Computed values

Crystal	Space group	Method	Result
LaPt3Au9	C2/m	r²SCAN	zz component of the La electric-field-gradient tensor in its principal axis system 4.95 ×10²¹ V/m²; asymmetry parameter of the electric field gradient at La 0.43; magnitude of C_Q(La) 24.7 MHz; highest La NQR frequency 5.19 MHz
La5Pt2Sb	I4/mcm	r²SCAN	density of states at the Fermi level 0.84 per eV per atom
C16H16Au2Cl4CuN10	C2/m	r2SCAN+rVV10	VB1–VB2 splitting in the spin channel of the VBM 0.02 eV
Hg-1212 (Ba2CaCu2HgO6)	-	HSE06	computed E_gap 1.49 eV
V5W4	P-3m1	r²SCAN	total DOS at the Fermi energy calculated with SOC 1.00 per eV per atom; atomisation energy per atom including spin-orbit effects 6.01 eV atom⁻¹
ZnZrF6	R-3	r²SCAN	n(Zn 3d) per atom summed over filled states 10; occupied Zn 3d band centre relative to the VBM -2.16 eV; n(Zr 4d) per atom summed over filled states 1.5; occupied Zr 4d band centre relative to the VBM -3.09 eV; n(F 2p) per atom summed over filled states 5.6; occupied F 2p band centre relative to the VBM -2.15 eV
ZnTiN2	I-42d	r²SCAN	m_e* (∥ ab) 0.71 m₀; conduction-band effective mass along c 0.86 m₀
K3La2CeSe6	C2/m	r2SCAN+rVV10	E_above_hull 0.0 meV/atom; cohesive energy per atom 4.72 eV atom⁻¹; volumetric mass density 4.42 g/cm3
KEuIrH6	F-43m	r²SCAN	bulk modulus K 39 GPa
Sc6CS5	C2/m	r²SCAN	ħω_p 3.87 eV; root mean square (RMS) electron velocity on the Fermi surface 4.80 ×10⁵ m/s; ρ_0 × λ 16.4 ×10⁻¹⁶ Ω m²; min. plasma freq. 3.71 eV; max. plasma freq. 3.97 eV; ρλ product along the best axis 15.4 ×10⁻¹⁶ Ω m²
Sc3Ti	P6_3/mmc	r²SCAN	mean net atomic charge of Sc from Bader analysis 0.77 e; mean net atomic charge of Ti from Bader analysis -2.26 e
CaAg2In	P6_3/mmc	r²SCAN	zz component of the Ca electric-field-gradient tensor in its principal axis system -0.53 ×10²¹ V/m²; asymmetry parameter of the electric field gradient at Ca 0.00; magnitude of C_Q(Ca) 0.526 MHz; highest Ca NQR frequency 0.113 MHz; zz component of the Ag electric-field-gradient tensor in its principal axis system 2.54 ×10²¹ V/m²; asymmetry parameter of the electric field gradient at Ag 0.00